DFT results

- (130)-oriented SnSr<sub>4</sub>Se<sub>5</sub> surface (space group #79), top layer SnSr4Se5, then SnSr4Se5, from the bulk band edges: r²SCAN+rVV10 conduction band minimum below the vacuum level 2.08 eV
- (100)-oriented Ba<sub>2</sub>CuP<sub>2</sub>O<sub>8</sub> surface (space group #12), top layer half a plane of Cu, then O, from the bulk band edges: HSE06 conduction band minimum below the vacuum level 3.33 eV
- Mg2TaN3 (space group C2/c), (100) surface, ending in MgN over TaN, from the bulk band edges: r²SCAN conduction band minimum below the vacuum level 2.00 eV
- (10-11)-oriented Sr<sub>3</sub>Se<sub>2</sub>S surface (space group #164), top layer half a plane of S, then Sr, from the bulk band edges: HSE06 conduction band minimum below the vacuum level 2.29 eV
- (001)-oriented V<sub>2</sub>MgO<sub>5</sub> surface (space group #63), top layer O, then V, from the bulk band edges: r²SCAN+U conduction band minimum below the vacuum level 3.21 eV
- (110)-oriented Cd<sub>2</sub>HgTe<sub>2</sub>Se surface (space group #36), top layer HgCdTeSe, then Cd, from the bulk band edges: HSE06 conduction band minimum below the vacuum level 4.68 eV
- (0001)-oriented SnBi<sub>2</sub>Te<sub>4</sub> surface (space group #166), top layer Te, then Bi, from the bulk band edges: r²SCAN+rVV10 conduction band minimum below the vacuum level 4.34 eV
- Cu<sub>3</sub>PO<sub>4</sub> (copper(I) phosphate) (space group #164), (10-12) face, top layer 2 Cu (out of Cu<sub>2</sub>O<sub>2</sub>), then O, 2 O (out of Cu<sub>2</sub>O<sub>2</sub>) and Cu, from the bulk band edges: r²SCAN conduction band minimum below the vacuum level 4.49 eV